Computed values

## 3C-SiC [F-43m], N on C's site next to a vacancy of Si, 3C polytype, charge 0, spin 3/2, about C3v symmetry
hybrid DFT (HSE06) results
remark: a state with opposed spins is lower; not HSE06's ground state
integrated spin density summed over all C sites: 2.79 electrons
integrated spin density summed over all N sites: 0.06 electrons
integrated spin density summed over all Si sites: 0.15 electrons